First-principles data

| Formula | Theory | Remark | Result |
|---|---|---|---|
| a-AlTiLaOx (Al:Ti:La = 61:29:10) | r2SCAN+rVV10 | a learned potential made the glass | volumetric mass density 3.90 g/cm^3 |
| a-GaGeWInOx (Ga:Ge:W:In = 42:30:20:8) | r2SCAN+rVV10 | a learned potential made the glass | volumetric mass density 4.92 g/cm^3 |
| a-TaGeOx (Ta:Ge = 59:41) | r2SCAN+rVV10 | a learned potential made the glass | mass per unit volume 6.013 g/cm^3; Young's modulus (Y) 71.036 GPa; average cation coordination number 5.038; mean bond length 1.884 Å; formation energy E_f -2.524 eV/atom |
| a-TiNbTeOx (Ti:Nb:Te = 19:11:70) | r2SCAN+rVV10 | a learned potential made the glass | mass per unit volume 5.197 g/cm^3; Young's modulus (Y) 54.367 GPa; average cation coordination number 4.503; mean bond length 1.954 Å; formation energy E_f -1.726 eV/atom |
| a-Ge–Te–S (43 at.% Ge, 36 at.% Te and 21 at.% S) | r2SCAN+rVV10 | a learned potential made the glass | mass per unit volume 4.757 g/cm^3; Young's modulus (Y) 26.533 GPa; mean number of nearest neighbours 2.823; mean bond length 2.542 Å; formation energy E_f -0.045 eV/atom |
| amorphous Si57B24Al19 oxide | r2SCAN+rVV10 | a learned potential made the glass; the cells have voids | volumetric mass density 2.24 g/cm^3 |
| a-Si–Te (44 at.% Si and 56 at.% Te) | r2SCAN+rVV10 | a learned potential made the glass | mass per unit volume 4.153 g/cm^3; Young's modulus (Y) 23.368 GPa; mean number of nearest neighbours 2.890; mean bond length 2.499 Å; formation energy E_f 0.044 eV/atom |
| a-SiGeNaOx (Si:Ge:Na = 56:23:21) | r2SCAN+rVV10 | a learned potential made the glass | volumetric mass density 2.71 g/cm^3 |
| amorphous Si36As24Te40 | r2SCAN+rVV10 | a learned potential made the glass | mass per unit volume 4.280 g/cm^3; Young's modulus (Y) 26.647 GPa; mean number of nearest neighbours 2.967; mean bond length 2.486 Å; formation energy E_f 0.046 eV/atom |
| amorphous Sb35As29S36 | r2SCAN+rVV10 | a learned potential made the glass | volumetric mass density 4.60 g/cm^3 |
| a-Ge–As–Se (30 at.% Ge, 21 at.% As and 49 at.% Se) | r2SCAN+rVV10 | a learned potential made the glass | mass per unit volume 4.509 g/cm^3; Young's modulus (Y) 24.487 GPa; mean number of nearest neighbours 2.793; mean bond length 2.424 Å; formation energy E_f -0.107 eV/atom |
| amorphous Ga61In15Zn13Si11 oxide | r2SCAN+rVV10 | a learned potential made the glass | mass per unit volume 5.138 g/cm^3; Young's modulus (Y) 99.151 GPa; average cation coordination number 4.536; mean bond length 1.915 Å; formation energy E_f -2.042 eV/atom |